Simulation summary

Crystal	Symmetry	System	Method	Remark	Phonon frequency at 50% cumulative lattice thermal conductivity [THz]	Cutoff phonon mean free path for 50% accumulation of κ_lat [nm]
C	Fd-3m	Ba on C's site, neutral, 1e20 defects/cm³, 300 K, relaxation-time approximation	PBEsol (partly with r2SCAN force constants) + T-matrix and Boltzmann transport	the same calculation in r2SCAN missed its lab check; from a small supercell, whose images affect the defect strongly	11	120
4H-silicon carbide	-	Au at the Si position, 4H stacking, hexagonal Si position, Q = -1, 2 unpaired electrons per defect, N_def = 1·10²⁰ cm⁻³, RTA solution at 300 K without free-carrier scattering	r2SCAN + T-matrix and Boltzmann transport	this method missed its lab check on dopants that give free carriers; the defect's scattering is probably a little low; leaves out scattering by the defect's spin or reorientation; the force constants are rough; sensitive to a small gap between the defect's levels	7.1	54
BN (boron nitride)	F-43m, cubic	interstitial Si, defect charge q = 0, n_def = 1 × 10^20 cm^-3, T = 300 K, RTA solution	HSE06 (partly with r2SCAN force constants) + T-matrix and Boltzmann transport	the same calculation in r2SCAN missed its lab check; from a small supercell, whose images affect the defect strongly	8.7	91
InP (indium(III) phosphide)	-	Ge at the P position, charge state -1, free-carrier scattering neglected, defect concentration 1 × 10²⁰ cm⁻³, T = 300 K, RTA	HSE06 (partly with r2SCAN force constants) + T-matrix and Boltzmann transport	the same calculation in r2SCAN missed its lab check on dopants that give free carriers; the defect's scattering is probably a little low	1.4	450
ZnInGaO4 (indium gallium zinc oxide)	R3m, rhombohedral	Ca at the Zn position, chemically ordered cell with 1 × 10²⁰ neutral defects per cm³, at 300 K within the relaxation time approximation	PBEsol (partly with r2SCAN force constants) + T-matrix and Boltzmann transport	the same calculation in r2SCAN missed its lab check; the real, disordered material conducts heat much less well	1.6	210
AlAs (aluminum arsenide)	-	Zn at the Al position, charge state -1, free-carrier scattering neglected, defect concentration 1 × 10²⁰ cm⁻³, T = 300 K, RTA	r2SCAN + T-matrix and Boltzmann transport	this method missed its lab check on dopants that give free carriers; the defect's scattering is probably a little low	1.8	290
GaN (gallium(III) nitride)	-	Rh at the Ga position, charge state +2, free-carrier scattering neglected, defect concentration 1 × 10²⁰ cm⁻³, T = 300 K, RTA	PBEsol (partly with r2SCAN force constants) + T-matrix and Boltzmann transport	the same calculation in r2SCAN missed its lab check on dopants that give free carriers; the defect's scattering is probably a little low; from a small supercell, whose images affect the defect strongly	2.0	980
cubic boron phosphide	-	Be at the B position, charge state -1, free-carrier scattering neglected, defect concentration 1 × 10²⁰ cm⁻³, T = 300 K, RTA	HSE06 (partly with r2SCAN force constants) + T-matrix and Boltzmann transport	the same calculation in r2SCAN missed its lab check on dopants that give free carriers	4.8	740